| Crystal | Symmetry | System | Functional | Remark | Formation energy E$_f$ [eV] |
|---|---|---|---|---|---|
| epsilon-Ti$_2$N | P4$_2$/mnm, no. 136 | neutral O$_\text{i}$ center, supercell of 24 atoms, under titanium-rich conditions | DFT (PBEsol) | - | -3.70 |
| hexagonal La2O2S | P-3m1 | neutral La vacancy, 30-atom cell, from the pure elements | DFT-LDA | doubtful: it includes the strain energy of another functional's geometry | 12.68 |
| WNbSSe$_3$ | P3m1, no. 156 | neutral v$_\text{Se}$ center (site 2 of 3), 24-atom simulation cell, with respect to the elemental phases | optB88-vdW | doubtful: it includes the strain energy of another functional's geometry | 3.21 |
| H$_5$As$_3$O$_{10}$ | P-1, no. 2 | neutral v$_\text{H}$ center (site 1 of 3), 36-atom simulation cell, with respect to the elemental phases | DFT-LDA | doubtful: it includes the strain energy of another functional's geometry | 3.82 |
| ordered Ge$_{0.9375}$Si$_{0.0625}$ | P3m1, no. 156 | neutral v$_\text{Ge}$ center (site 10 of 15), supercell of 48 atoms, under silicon-rich conditions | DFT (PBE) | - | 2.24 |
| Li$_2$Rb$_2$SeS | P2$_1$/m, no. 11 | neutral v$_\text{S}$ center, 24-atom simulation cell, with respect to the elemental phases | MS2 | doubtful: it includes the strain energy of another functional's geometry | 4.72 |
| Pb8SSe3Te4 | C2/m | neutral S-on-Se antisite (site 1 of 2), 32-atom cell, from the pure elements | PET-OMat-S (machine-learned potential) | - | 0.10 |
| Mo4STe7 | P3m1 | neutral Cu interstitial, 36-atom cell, from the pure elements | RPBE | doubtful: it includes the strain energy of another functional's geometry | 0.97 |